DFT results

Task: estimate the PBE0 result for La2AlGaO6 in C2/m (remark: doubtful: it includes the strain energy of another functional's geometry).
Answer: mixing enthalpy with respect to Imma LaGaO3 and Imma LaAlO3 3.821 meV/atom